fluorinated β-Ga2O3(010) with 11.6×10¹⁴ F/cm², reaction Ga(CH3COO)2* + F* → Ga vacancy + GaF(CH3COO)2(g) at a top Ga atom (originally bonded to 3 F and 2 O), 1.37 nm² supercell
functional: RPBE//r²SCAN+rVV10
remark: not checked against measurements; a state may be metastable; the surface is metastable, as it has a lower form
E_des of the etch product: 2.36 eV

IGZO in No. 160, Mg_In defect, orientationally averaged, ordered configuration, -1 charge state, without scattering by free carriers
functional: HSE06 (partly with r²SCAN force constants) + T-matrix and Boltzmann transport
remark: the same calculation in r2SCAN missed its lab check on dopants that give free carriers; the defect's scattering is probably a little low; the real, disordered material conducts heat much less well
concentration of defects at which the phonon thermal conductivity at room temperature falls by 10%: 1.3e+20 per cm³

gas-phase silylation Al(CH3CH(CH3)O)(CH3)2 + Si2H6 → Al(CH3CH(CH3)O)(SiH3)(CH3) + SiH3CH3
functional: PBE0-D3(BJ)//ωB97X-D3(BJ)
remark: not checked against measurements
ΔrH(298 K): -0.2 kJ/mol

amorphous oxide of In and Zn in the atomic ratio 1:3, O atom (neighbours In at 2.11 Å (which has 5 O), In at 2.16 Å (6 O), In at 2.23 Å (6 O), Zn at 2.26 Å (4 O), Zn at 2.34 Å (5 O); 2.33 Å from the defect) at interstitial H (charge -1; as H on metal; nearest metals Zn at 1.7 Å, Zn at 1.7 Å, In at 2.6 Å, Zn at 2.8 Å and Zn at 3.0 Å)
functional: r²SCAN
remark: such values missed their lab check; a learned potential made the glass; usually not the lowest form at this charge; includes a lasting rearrangement of the glass
¹⁷O quadrupole coupling constant (C_Q): -1.68 MHz
η (EFG): 0.58

amorphous In-Ga-Zn oxide (In:Ga:Zn = 4:2:3), O atom (bonded to 1 In, 2 Ga and 1 Zn; to 2 In, 2 Ga and 1 Zn without the defect; 2.80 Å from the defect) at an O vacancy holding one H (charge -1; as H on metal; the missing O was bonded to 2 In and 1 Ga; nearest metals Ga at 1.7 Å, In at 2.1 Å, Zn at 2.7 Å, In at 3.4 Å and Zn at 3.5 Å)
functional: r²SCAN
remark: such values missed their lab check; a learned potential made the glass; it may ionize in a larger cell; metals trap two of the electrons, and in HSE06 such forms are almost never as stable as charge +1; includes a lasting rearrangement of the glass
¹⁷O quadrupole coupling constant (C_Q): -3.81 MHz
η (EFG): 0.60

atomic Br adsorbed on hydroxylated anatase TiO2(001), with 4.7 terminal OH per nm², adsorbate density 0.78 nm^-2
functional: RPBE-D3//r²SCAN+rVV10
remark: not checked against measurements; the real surface's reconstruction is left out
adsorption energy (negative if bound): -0.50 eV
adsorption energy referenced to half a gas-phase Br2 molecule: 0.62 eV

gaseous VCl3(SH)⁺, singlet, cation of: trichloro(sulfanyl)vanadium
functional: ωB97X-D3(BJ)
distance from the V centre to the nearest ligand Cl atom: 2.040 Å
largest V–Cl separation between centre and ligand: 2.058 Å
R_V–S: 2.124 Å
Cl-V-Cl bond angle (min.): 109 degrees
maximum Cl–V–Cl valence angle: 113 degrees
smallest angle subtended at vanadium by its chlorine and sulfur neighbours: 104 degrees

bare W(110) slab, C atom (bonded to 2 H, C and S) of intact adsorbed HexSH, 0.88 nm⁻² coverage
functional: PBEsol ΔSCF on r²SCAN+rVV10 geometries
remark: its lab check passed, but had no case like this; at best metastable, as a reacted form is lower
binding energy Eb of the carbon 1s level with respect to the Fermi energy after calibration to one experimental line: 285.00 eV